Relaxed structures from a DFT study of an Al vacancy near the interface of Al2O3 on Al0.25Ga0.75N(0001)

They can include metastable forms and reference structures, such as a clean host or a free molecule. Learned potentials proposed many of the starting structures, and made any amorphous part.

A periodic cell (Al70Ga56H4N75O79, charge +2, net moment 1 μB), relaxed in r2SCAN:
284
Lattice="11.4785 0 0 -0.4415 11.47 0 -0.3357 -0.4538 23.5157" pbc="T T T"
N 3.5 0.891 0.034
N 5.589 3.181 0.027
N 8.73 2.396 0.148
N 2.529 4.006 0.127
N 10.96 4.8 0.14
N 7.857 5.491 0.072
N 0.814 10.101 0.07
N 0.357 1.694 0.195
N 4.726 6.293 0.205
N 6.935 8.594 0.211
N 6.543 0.164 0.331
N 1.747 7.088 0.289
N 10.054 7.848 0.312
N 3.965 9.333 0.297
N 9.127 10.936 0.308
Al 5.184 1.464 0.733
Ga 2.178 2.189 0.725
Ga 7.358 3.721 0.694
Ga 10.476 3.011 0.762
Ga 4.324 4.469 0.762
Ga 1.229 5.265 0.819
Ga 9.579 6.014 0.819
Ga 6.55 6.762 0.791
Ga 0.359 8.359 0.848
Ga 2.572 10.628 0.777
Ga 10.96 11.352 0.8
Al 8.291 0.72 0.879
Al 3.497 7.575 0.861
Ga 8.688 9.104 0.893
Al 5.68 9.84 0.89
N 5.164 1.414 2.67
N 2.132 2.193 2.697
N 10.497 2.989 2.715
N 7.386 3.741 2.692
N 4.302 4.505 2.724
N 6.514 6.81 2.746
N 2.538 10.686 2.744
N 10.927 11.396 2.744
N 8.232 0.697 2.759
N 1.225 5.324 2.769
N 9.598 6.036 2.776
N 3.387 7.576 2.757
N 0.376 8.322 2.791
N 8.72 9.11 2.817
N 5.651 9.906 2.779
Al 6.494 0.209 3.337
Al 3.429 0.967 3.317
Ga 5.625 3.213 3.32
Ga 2.532 3.998 3.341
Ga 0.347 1.717 3.353
Ga 8.718 2.489 3.357
Ga 10.933 4.766 3.382
Ga 7.82 5.516 3.366
Ga 4.745 6.293 3.35
Al 1.658 7.066 3.374
Ga 10.056 7.827 3.392
Ga 6.952 8.589 3.405
Ga 3.855 9.384 3.36
Ga 0.773 10.132 3.375
Ga 9.148 10.911 3.397
N 6.5 0.215 5.238
N 3.376 0.958 5.223
N 0.276 1.75 5.318
N 8.75 2.501 5.322
N 5.617 3.242 5.279
N 2.513 4.02 5.298
N 10.895 4.737 5.349
N 7.782 5.572 5.326
N 4.774 6.338 5.315
N 1.619 7.072 5.278
N 0.758 10.155 5.319
N 10.009 7.869 5.356
N 6.974 8.582 5.366
N 3.802 9.429 5.358
N 9.134 10.867 5.361
Al 2.462 10.717 5.839
Ga 8.254 0.713 5.939
Ga 5.145 1.458 5.892
Ga 2.063 2.236 5.933
Al 10.467 2.99 5.943
Ga 7.383 3.759 5.918
Ga 4.293 4.528 5.889
Ga 1.185 5.289 5.948
Ga 9.574 6.054 5.925
Al 6.504 6.832 5.921
Ga 3.388 7.577 5.871
Al 8.711 9.116 5.948
Ga 5.644 9.908 5.875
Ga 11.344 -0.048 5.959
Ga 0.314 8.367 5.95
N 2.429 10.718 7.721
N 5.125 1.463 7.837
N 4.236 4.536 7.834
N 6.489 6.848 7.824
N -0.119 -0.009 7.944
N 8.236 0.733 7.916
N 2.002 2.288 7.901
N 10.443 2.95 7.859
N 7.394 3.732 7.875
N 1.205 5.291 7.937
N 9.571 6.053 7.877
N 3.38 7.666 7.85
N 0.31 8.377 7.936
N 8.713 9.136 7.86
N 5.551 9.911 7.854
Al 3.757 9.48 8.039
Ga 5.585 3.249 8.437
Ga 4.707 6.342 8.409
Ga 6.444 0.222 8.52
Ga 3.348 0.981 8.526
Al 0.284 1.744 8.507
Al 8.698 2.488 8.466
Al 2.527 4.02 8.458
Ga 10.861 4.76 8.495
Ga 7.795 5.544 8.473
Ga 1.643 7.108 8.521
Ga 10.014 7.823 8.523
Ga 6.921 8.652 8.46
Ga 0.745 10.165 8.542
Ga 9.143 10.922 8.529
N 3.385 9.701 9.977
N 4.719 6.283 10.335
N 3.339 1.008 10.421
N 8.722 2.508 10.36
N 5.573 3.258 10.372
N 2.59 4.058 10.36
N 7.758 5.548 10.432
N 6.957 8.71 10.418
N 6.414 0.207 10.505
N 0.241 1.741 10.456
N 10.817 4.731 10.481
N 1.633 7.091 10.528
N 10.016 7.75 10.486
N 9.153 10.925 10.513
O 0.481 10.043 10.572
N 4.044 9.173 10.798
Ga 1.163 5.221 10.878
Ga 5.025 1.513 11.039
Ga 2.059 2.259 10.966
Al 10.402 2.975 11.036
Ga 7.331 3.734 10.954
Al 4.345 4.528 10.962
Ga 6.453 6.861 10.955
Ga 8.772 9.12 11.043
Ga 8.223 0.757 11.064
Ga -0.164 0.001 11.212
Ga 9.474 6.005 11.19
Ga 3.39 7.286 11.237
Ga 0.248 8.246 11.206
Al 5.828 9.966 11.199
H 8.242 0.718 12.601
O 4.73 4.745 12.672
O 1.128 5.052 12.715
O 6.498 7.338 12.718
O 7.263 3.367 12.787
O 4.655 2.014 12.947
O 1.8 2.43 12.869
O 10.371 2.976 12.867
O 9.065 8.917 12.894
O 5.38 9.909 12.886
O 8.947 6.109 13.041
O 3.788 7.313 12.985
O 0.21 7.931 13.138
O 3.077 -0.246 13.411
O -0.061 -0.066 13.401
Al 8.045 7.599 13.54
Al 0.533 3.58 13.595
Al 3.094 1.597 13.735
Al 8.704 2.849 13.733
Al 5.58 3.424 13.684
Al 0.845 6.38 13.847
Al 5.239 8.141 13.823
Al 3.994 5.739 14.043
Al 4.237 10.676 13.98
Al 10.431 8.911 14.211
Al 1.069 11.093 14.284
O 8.598 1.242 14.602
O -0.408 5.402 14.628
Al 10.137 0.342 14.81
Al 9.29 5.674 14.837
O 2.346 6.132 14.768
O 6.954 8.447 14.786
O 4.309 4.082 14.915
O 5.212 0.532 15.025
O 5.1 6.726 15.018
O 4.245 9.26 14.978
O 6.621 2.86 15.128
O 9.015 3.908 15.052
O 9.601 7.546 15.095
O 2.083 1.053 15.233
O 0.607 9.663 15.179
O 9.397 10.131 15.159
O 0.916 3.426 15.302
Al 6.954 1.088 15.451
O 7.524 5.786 15.556
Al 7.934 9.467 15.876
Al 6.507 7.149 16.096
O 10.826 1.231 16.181
Al 7.512 4.055 16.218
Al -0.095 4.731 16.309
O 7.013 10.888 16.254
Al 0.994 2.001 16.449
Al 2.313 6.355 16.519
Al 4.676 0.828 16.721
Al 4.424 4.004 16.653
Al 4.032 9.012 16.687
O 2.484 8.116 16.757
O 9.709 5.622 16.905
Al 0.967 9.107 16.851
O 0.695 6.125 16.971
O 7.962 8.125 17.04
O 3.863 2.352 17.132
Al 9.629 7.413 17.071
O 6.297 1.366 17.182
O 6.019 4.432 17.339
O 5.314 7.913 17.29
O 10.795 8.769 17.319
O 3.288 5.173 17.391
O 4.012 10.671 17.403
O -0.069 3.331 17.459
Al 9.903 2.19 17.599
O 8.613 3.454 17.59
Al 7.3 0.155 17.873
O 8.852 0.818 18.147
O 1.644 1.35 18.058
O 1.616 9.812 18.378
Al 9.109 4.945 18.543
Al 3.285 2.258 18.872
O 9.793 7.212 18.937
Al 5.094 7.562 19.014
Al 10.312 9.147 19.039
Al 1.579 -0.092 19.132
O 6.01 10.702 19.116
O 2.117 3.61 19.237
Al 5.923 4.53 19.164
O -0.566 10.881 19.173
O 10.605 1.998 19.309
Al 0.3 3.326 19.312
Al 2.946 5.23 19.299
O 3.788 8.746 19.285
O 8.726 9.983 19.251
Al 4.183 10.575 19.329
O 10.698 4.809 19.427
O 4.68 5.908 19.393
O 1.731 6.577 19.385
Al 9.916 0.349 19.501
O 3.503 0.534 19.498
O 4.791 3.181 19.559
O 7.615 5.013 19.574
Al 1.992 8.374 19.575
Al -0.148 6.551 19.683
O 6.541 7.968 19.839
Al 7.166 9.548 19.759
O 0.196 8.434 20.004
O 1.635 -0.344 21.024
O 9.28 0.533 21.203
O 6.736 1.994 21.189
O 0.533 3.465 21.213
O 3.048 5.029 21.207
O 4.047 10.533 21.243
O 3.404 2.2 21.44
Al 5.239 2.834 21.446
O 5.831 4.671 21.394
O 10.833 6.243 21.442
O 2.104 8.601 21.387
O 8.977 3.74 21.479
Al 7.636 5.026 21.536
O 7.254 9.656 21.521
Al 3.214 0.379 21.585
O 8.039 6.818 21.614
O 4.847 7.561 21.616
O 10.043 9.192 21.61
Al 0.509 9.513 21.64
Al 8.345 2.029 21.773
Al 2.23 3.543 21.763
Al 10.621 4.437 21.757
Al 4.489 5.808 21.848
Al 6.651 7.974 21.794
Al 9.656 7.443 21.994
Al 3.713 8.923 21.96
Al 8.769 10.403 22.001
H 0.018 1.231 22.688
H 6.232 -0.325 22.821
H 1.388 6.651 22.783

A periodic cell (Al70Ga56H4N75O79, charge +2, net moment 1 μB), relaxed in r2SCAN:
284
Lattice="11.4785 0 0 -0.4415 11.47 0 -0.3357 -0.4538 23.5157" pbc="T T T"
N 3.504 0.889 0.039
N 5.59 3.177 0.037
N 2.533 4.001 0.136
N 10.965 4.794 0.149
N 7.86 5.489 0.076
N 0.815 10.095 0.077
N 0.365 1.687 0.213
N 8.737 2.394 0.155
N 4.727 6.288 0.211
N 6.936 8.59 0.21
N 6.546 0.163 0.336
N 1.746 7.082 0.297
N 10.057 7.843 0.323
N 3.964 9.329 0.293
N 9.131 10.933 0.316
Al 5.186 1.459 0.745
Ga 2.188 2.183 0.742
Ga 7.361 3.718 0.699
Ga 10.483 3.005 0.773
Ga 4.328 4.466 0.774
Ga 1.234 5.26 0.834
Ga 9.581 6.007 0.826
Ga 6.551 6.759 0.796
Ga 2.574 10.624 0.782
Ga 10.966 11.343 0.815
Al 8.295 0.717 0.887
Al 3.498 7.57 0.865
Ga 0.364 8.355 0.864
Ga 8.687 9.099 0.899
Al 5.681 9.836 0.888
N 5.167 1.401 2.688
N 2.146 2.177 2.721
N 10.509 2.978 2.727
N 7.394 3.731 2.699
N 4.309 4.497 2.738
N 2.544 10.675 2.744
N 8.24 0.689 2.768
N 1.236 5.313 2.786
N 9.606 6.024 2.783
N 6.518 6.803 2.753
N 3.392 7.565 2.755
N 0.386 8.313 2.809
N 8.725 9.1 2.823
N 5.659 9.899 2.772
N 10.941 11.381 2.763
Al 6.502 0.194 3.346
Al 3.436 0.94 3.346
Ga 5.632 3.204 3.327
Ga 0.358 1.705 3.367
Ga 8.728 2.481 3.365
Ga 2.542 3.984 3.358
Ga 10.943 4.757 3.394
Ga 7.825 5.509 3.369
Ga 4.746 6.291 3.365
Al 1.674 7.056 3.394
Ga 10.062 7.817 3.398
Ga 6.953 8.585 3.414
Ga 3.864 9.372 3.358
Ga 0.794 10.121 3.403
Ga 9.156 10.899 3.403
N 6.513 0.196 5.249
N 3.389 0.905 5.271
N 0.296 1.732 5.338
N 8.768 2.49 5.331
N 5.626 3.231 5.29
N 2.525 3.99 5.322
N 7.791 5.559 5.329
N 4.774 6.333 5.331
N 1.642 7.056 5.303
N 3.82 9.408 5.321
N 10.912 4.723 5.363
N 10.013 7.853 5.36
N 6.974 8.576 5.373
N 0.791 10.135 5.357
N 9.15 10.852 5.365
Ga 8.27 0.697 5.937
Ga 5.167 1.443 5.891
Ga 2.084 2.201 5.945
Ga 7.396 3.748 5.92
Ga 4.304 4.524 5.897
Ga 9.583 6.039 5.93
Al 6.51 6.823 5.92
Ga 3.408 7.603 5.922
Al 8.712 9.102 5.95
Ga 5.622 9.888 5.909
Al 2.511 10.641 5.915
Ga 11.361 -0.071 5.967
Al 10.486 2.976 5.955
Ga 1.204 5.273 5.963
Ga 0.319 8.342 5.958
N 5.146 1.456 7.846
N 4.246 4.523 7.847
N 6.499 6.836 7.817
N 2.478 10.611 7.833
N -0.106 -0.033 7.949
N 8.265 0.731 7.912
N 2.048 2.224 7.95
N 10.478 2.929 7.875
N 7.408 3.718 7.879
N 9.581 6.028 7.882
N 3.396 7.676 7.893
N 0.301 8.339 7.936
N 8.717 9.123 7.861
N 5.559 9.913 7.867
N 1.232 5.254 7.958
Ga 5.599 3.249 8.43
Ga 4.713 6.341 8.41
Al 3.819 9.444 8.42
Ga 6.485 0.221 8.514
Ga 3.396 0.9 8.457
Al 0.303 1.707 8.524
Al 8.723 2.482 8.469
Al 2.551 3.979 8.471
Ga 10.881 4.747 8.509
Ga 7.798 5.538 8.471
Ga 1.652 7.089 8.524
Ga 10.003 7.803 8.528
Ga 6.921 8.646 8.453
Ga 9.151 10.905 8.531
Ga 0.724 10.117 8.554
N 4.663 6.369 10.329
N 3.804 9.704 10.336
N 3.473 0.666 10.446
N 8.748 2.521 10.359
N 5.547 3.279 10.369
N 2.621 3.943 10.382
N 7.735 5.551 10.428
N 6.87 8.738 10.401
N 6.467 0.261 10.505
N 0.276 1.69 10.482
N 10.85 4.73 10.493
N 1.634 7.103 10.518
N 9.957 7.745 10.486
O 0.394 10.002 10.542
N 9.132 10.914 10.511
Ga 7.338 3.739 10.942
Ga 1.221 5.216 10.882
Ga 6.418 6.884 10.942
N 2.945 10.716 10.95
Ga 2.074 2.161 11.03
Al 10.431 2.973 11.043
Al 4.335 4.602 10.955
Ga 8.689 9.12 11.042
Al 5.6 9.993 11.042
Ga 8.249 0.76 11.074
Ga 5.139 1.542 11.079
Ga 3.411 7.677 11.079
Ga 11.275 -0.041 11.243
Ga 9.461 5.994 11.185
Ga 0.205 8.212 11.19
H 8.339 0.793 12.607
O 4.755 4.79 12.653
O 1.167 5.043 12.712
O 6.516 7.34 12.704
O 7.253 3.358 12.772
O 5.297 9.918 12.782
O 4.646 2.042 12.918
O 1.818 2.408 12.9
O 10.385 2.976 12.871
O 3.798 7.43 12.856
O 9.06 8.932 12.885
O 8.948 6.11 13.034
O 0.19 7.936 13.124
O -0.075 -0.049 13.408
O 3.063 -0.171 13.498
Al 8.051 7.607 13.53
Al 0.529 3.603 13.611
Al 8.703 2.847 13.715
Al 5.575 3.461 13.672
Al 5.238 8.193 13.746
Al 3.12 1.647 13.837
Al 0.84 6.393 13.816
Al 4.225 10.696 13.943
Al 3.979 5.812 13.956
Al 10.424 8.928 14.2
Al 1.051 11.139 14.317
O 8.578 1.26 14.618
O -0.404 5.381 14.588
O 2.36 6.203 14.711
Al 10.117 0.359 14.824
Al 9.291 5.677 14.822
O 6.951 8.476 14.759
O 4.261 4.086 14.873
O 5.189 0.568 15.007
O 8.993 3.917 15.031
O 5.083 6.764 14.95
O 4.279 9.296 14.955
O 6.591 2.887 15.121
O 9.607 7.55 15.078
O 0.592 9.683 15.176
O 9.386 10.145 15.158
O 2.06 1.084 15.296
O 0.933 3.447 15.313
Al 6.933 1.115 15.451
O 7.512 5.804 15.539
Al 7.916 9.488 15.864
Al 6.485 7.171 16.048
O 10.808 1.256 16.189
Al 7.5 4.077 16.206
O 6.993 10.906 16.248
Al -0.089 4.755 16.299
Al 0.975 2.029 16.479
Al 2.329 6.389 16.471
Al 4.403 4.021 16.618
Al 4.661 0.841 16.718
O 2.492 8.147 16.73
Al 4.04 9.036 16.655
Al 0.961 9.113 16.843
O 9.718 5.634 16.87
O 0.702 6.172 16.902
Al 9.623 7.427 17.043
O 7.955 8.139 17.016
O 3.849 2.37 17.126
O 6.281 1.382 17.178
O 5.997 4.445 17.316
O 5.304 7.917 17.262
O 10.787 8.778 17.316
O 3.276 5.198 17.359
O 4.006 10.682 17.394
O -0.077 3.355 17.457
Al 9.88 2.219 17.605
O 8.602 3.491 17.583
Al 7.285 0.169 17.87
O 1.625 1.377 18.091
O 8.833 0.838 18.152
O 1.603 9.819 18.377
Al 9.11 4.995 18.536
Al 3.282 2.272 18.875
O 9.776 7.187 18.912
Al 5.09 7.567 18.991
Al 10.304 9.162 19.028
Al 1.574 -0.084 19.14
Al 5.916 4.535 19.142
O 6.001 10.71 19.112
O 2.118 3.632 19.224
O 8.719 9.989 19.244
O -0.575 10.894 19.175
O 10.589 2.017 19.307
Al 0.3 3.335 19.31
Al 2.938 5.25 19.283
O 3.781 8.747 19.279
Al 4.174 10.577 19.325
O 10.7 4.821 19.418
O 4.673 5.913 19.372
O 1.714 6.586 19.367
Al 9.908 0.364 19.499
O 3.499 0.539 19.492
O 4.797 3.181 19.557
O 7.604 5.024 19.567
Al 1.982 8.38 19.567
Al -0.16 6.558 19.686
O 6.529 7.978 19.83
Al 7.159 9.557 19.758
O 0.176 8.435 19.997
O 1.631 -0.343 21.029
O 9.28 0.535 21.206
O 6.738 1.998 21.196
O 0.536 3.472 21.212
O 3.042 5.04 21.204
O 4.038 10.532 21.239
O 3.402 2.206 21.437
Al 5.241 2.839 21.444
O 5.826 4.675 21.399
O 10.826 6.244 21.445
O 2.094 8.6 21.38
O 8.977 3.745 21.482
Al 7.631 5.028 21.532
O 7.254 9.658 21.521
Al 3.212 0.382 21.59
O 8.037 6.822 21.612
O 4.843 7.559 21.617
O 10.04 9.192 21.619
Al 0.502 9.513 21.646
Al 8.348 2.032 21.779
Al 2.231 3.552 21.77
Al 10.621 4.438 21.766
Al 6.647 7.975 21.791
Al 4.485 5.808 21.855
Al 9.652 7.444 22.007
Al 3.705 8.92 21.955
Al 8.768 10.405 22.008
H 0.03 1.22 22.707
H 6.235 -0.318 22.826
H 1.381 6.643 22.791

A periodic cell (Al70Ga56H4N75O79, charge +1, net moment 2 μB), relaxed in r2SCAN:
284
Lattice="11.4785 0 0 -0.4415 11.47 0 -0.3357 -0.4538 23.5157" pbc="T T T"
N 3.503 0.886 0.037
N 5.59 3.175 0.032
N 2.531 3.999 0.131
N 10.963 4.795 0.14
N 7.859 5.488 0.071
N 0.816 10.097 0.074
N 0.363 1.685 0.209
N 8.733 2.392 0.152
N 4.727 6.288 0.205
N 6.937 8.591 0.208
N 6.545 0.162 0.334
N 1.746 7.085 0.292
N 10.057 7.845 0.318
N 3.967 9.33 0.292
N 9.13 10.933 0.313
Al 5.184 1.457 0.746
Ga 2.186 2.18 0.742
Ga 7.359 3.717 0.698
Ga 10.481 3.005 0.768
Ga 4.327 4.465 0.769
Ga 1.232 5.261 0.826
Ga 9.581 6.009 0.822
Ga 6.551 6.76 0.794
Ga 2.575 10.623 0.784
Ga 10.965 11.342 0.817
Al 8.293 0.715 0.888
Al 3.498 7.572 0.862
Ga 0.363 8.359 0.863
Ga 8.688 9.1 0.9
Al 5.681 9.835 0.891
N 5.162 1.398 2.684
N 2.143 2.175 2.714
N 10.503 2.978 2.718
N 7.389 3.731 2.692
N 4.307 4.495 2.727
N 6.517 6.804 2.746
N 2.543 10.675 2.742
N 8.235 0.687 2.766
N 1.23 5.315 2.773
N 9.603 6.028 2.775
N 3.39 7.566 2.751
N 0.384 8.32 2.805
N 8.723 9.102 2.821
N 5.656 9.897 2.773
N 10.94 11.379 2.762
Ga 5.627 3.2 3.327
Al 6.496 0.192 3.354
Al 3.431 0.938 3.355
Ga 0.352 1.706 3.368
Ga 8.722 2.479 3.364
Ga 2.538 3.985 3.35
Ga 10.937 4.757 3.388
Ga 7.823 5.508 3.368
Ga 4.745 6.288 3.36
Al 1.669 7.058 3.388
Ga 10.062 7.82 3.4
Ga 6.951 8.585 3.417
Ga 3.859 9.374 3.369
Ga 0.798 10.126 3.417
Ga 9.154 10.9 3.409
N 6.502 0.191 5.252
N 3.377 0.904 5.272
N 0.281 1.737 5.326
N 8.754 2.488 5.323
N 5.621 3.224 5.28
N 2.517 3.995 5.3
N 10.899 4.724 5.348
N 7.788 5.558 5.321
N 4.776 6.327 5.317
N 1.632 7.06 5.287
N 3.813 9.407 5.329
N 10.015 7.859 5.357
N 6.975 8.575 5.372
N 0.799 10.146 5.371
N 9.147 10.855 5.366
Ga 8.257 0.697 5.945
Ga 5.15 1.44 5.91
Al 10.471 2.978 5.95
Ga 7.385 3.746 5.922
Ga 4.297 4.514 5.89
Ga 1.194 5.275 5.949
Ga 9.579 6.045 5.93
Al 6.509 6.82 5.919
Ga 3.402 7.588 5.909
Ga 5.618 9.882 5.919
Ga 11.358 -0.062 5.978
Ga 2.072 2.209 5.951
Ga 0.322 8.351 5.966
Al 8.714 9.105 5.954
Al 2.518 10.652 5.963
N 5.125 1.449 7.846
N 4.237 4.506 7.827
N 6.502 6.83 7.811
N 8.242 0.727 7.914
N 2.008 2.259 7.911
N 10.444 2.939 7.862
N 7.395 3.72 7.873
N 1.206 5.267 7.926
N 9.576 6.044 7.876
N 3.393 7.63 7.861
N 0.31 8.36 7.938
N 8.726 9.129 7.86
N 5.558 9.887 7.876
N 2.512 10.613 7.893
N -0.108 -0.02 7.954
Ga 5.586 3.233 8.446
Ga 4.718 6.308 8.399
Al 3.829 9.377 8.419
Ga 6.448 0.212 8.52
Al 0.286 1.735 8.517
Al 8.697 2.479 8.474
Al 2.529 4.002 8.461
Ga 10.866 4.751 8.498
Ga 7.8 5.534 8.473
Ga 1.645 7.086 8.512
Ga 10.019 7.815 8.535
Ga 6.937 8.636 8.456
Ga 9.145 10.917 8.537
Ga 3.357 0.956 8.577
Ga 0.744 10.145 8.578
N 4.731 6.268 10.309
N 3.955 9.268 10.349
N 8.711 2.51 10.365
N 5.572 3.273 10.376
N 2.581 4.077 10.357
N 7.764 5.552 10.427
N 6.936 8.713 10.402
N 6.39 0.22 10.494
N 3.33 1.066 10.451
N 0.228 1.756 10.463
N 10.82 4.74 10.48
N 1.63 7.101 10.502
N 10.007 7.764 10.495
O 0.369 10.052 10.537
N 9.114 10.941 10.518
Ga 1.173 5.253 10.873
Ga 6.444 6.867 10.93
Ga 5.018 1.533 11.046
Ga 2.047 2.291 10.978
Al 10.39 2.99 11.035
Ga 7.327 3.746 10.953
Al 4.337 4.553 10.952
Ga 8.735 9.131 11.037
Al 5.642 9.928 11.045
Ga 8.177 0.751 11.071
Ga 3.441 7.449 11.087
N 2.965 9.755 11.114
Ga 11.273 0.024 11.205
Ga 9.476 6.019 11.181
Ga 0.263 8.264 11.195
H 8.212 0.761 12.607
O 4.728 4.758 12.659
O 1.109 5.077 12.709
O 6.498 7.328 12.699
O 7.256 3.394 12.792
O 5.307 9.878 12.778
O 1.78 2.47 12.881
O 10.358 3.001 12.868
O 3.793 7.34 12.875
O 9.058 8.939 12.891
O 4.646 2.04 12.964
O 8.948 6.132 13.04
O 0.197 7.959 13.134
O 3.051 -0.179 13.442
O -0.077 -0.03 13.418
Al 8.031 7.621 13.51
Al 0.513 3.615 13.595
Al 3.076 1.64 13.741
Al 8.696 2.868 13.727
Al 5.569 3.451 13.679
Al 5.211 8.17 13.737
Al 0.837 6.412 13.827
Al 4.216 10.689 13.901
Al 3.981 5.786 13.978
Al 10.421 8.928 14.2
Al 1.055 11.132 14.296
O 8.595 1.267 14.61
O -0.413 5.429 14.624
O 2.347 6.18 14.736
Al 10.131 0.363 14.812
Al 9.282 5.699 14.824
O 6.952 8.473 14.759
O 4.296 4.121 14.902
O 4.235 9.285 14.926
O 5.228 0.515 14.998
O 9.004 3.933 15.047
O 5.08 6.768 14.966
O 6.605 2.877 15.13
O 9.606 7.565 15.104
O 0.604 9.693 15.186
O 9.397 10.15 15.159
O 2.062 1.093 15.255
O 0.895 3.453 15.306
Al 6.945 1.099 15.436
O 7.511 5.805 15.555
Al 7.931 9.48 15.858
Al 6.484 7.176 16.047
O 10.81 1.249 16.195
Al 7.503 4.073 16.21
O 7.018 10.901 16.249
Al -0.105 4.754 16.306
Al 0.977 2.026 16.454
Al 2.317 6.372 16.491
Al 4.418 4.018 16.634
Al 4.03 9.029 16.629
Al 4.668 0.828 16.685
O 2.484 8.134 16.743
Al 0.965 9.122 16.846
O 9.705 5.64 16.909
O 0.704 6.138 16.963
O 7.951 8.147 17.03
O 3.861 2.36 17.115
Al 9.618 7.433 17.062
O 6.282 1.368 17.169
O 6.009 4.439 17.334
O 5.3 7.927 17.262
O 10.796 8.78 17.324
O 3.284 5.19 17.378
O 4.002 10.674 17.382
O -0.08 3.35 17.463
Al 9.89 2.203 17.602
O 8.604 3.47 17.586
Al 7.289 0.164 17.862
O 1.633 1.369 18.068
O 8.835 0.835 18.161
O 1.613 9.82 18.382
Al 9.104 4.959 18.539
Al 3.283 2.264 18.855
O 9.786 7.225 18.938
Al 5.09 7.571 18.987
Al 10.31 9.157 19.039
Al 1.578 -0.082 19.135
O 6.003 10.704 19.104
O 2.119 3.622 19.226
Al 5.917 4.535 19.155
O -0.569 10.893 19.176
O 10.597 2.01 19.311
Al 0.299 3.334 19.307
Al 2.941 5.242 19.288
O 3.785 8.747 19.29
O 8.725 9.992 19.256
Al 4.173 10.576 19.311
O 10.692 4.819 19.431
O 4.677 5.917 19.382
O 1.724 6.585 19.387
Al 9.91 0.358 19.503
O 3.499 0.538 19.489
O 4.791 3.181 19.556
O 7.609 5.018 19.574
Al 1.99 8.381 19.573
Al -0.155 6.562 19.683
O 6.532 7.975 19.828
Al 7.161 9.554 19.751
O 0.192 8.443 20.007
O 1.634 -0.34 21.027
O 9.281 0.535 21.208
O 6.738 1.998 21.191
O 0.537 3.471 21.209
O 3.047 5.032 21.204
O 4.044 10.537 21.236
O 3.405 2.201 21.442
Al 5.238 2.835 21.444
O 5.828 4.672 21.393
O 10.832 6.247 21.444
O 2.103 8.604 21.387
O 8.977 3.742 21.48
Al 7.633 5.026 21.536
O 7.252 9.658 21.517
Al 3.215 0.38 21.589
O 8.038 6.821 21.611
O 4.848 7.561 21.619
O 10.041 9.194 21.615
Al 0.509 9.515 21.645
Al 8.346 2.03 21.778
Al 2.232 3.545 21.767
Al 10.622 4.439 21.756
Al 4.487 5.809 21.849
Al 6.649 7.975 21.79
Al 9.655 7.445 22.001
Al 3.714 8.926 21.954
Al 8.767 10.404 22.005
H 0.028 1.216 22.702
H 6.232 -0.321 22.824
H 1.38 6.65 22.787
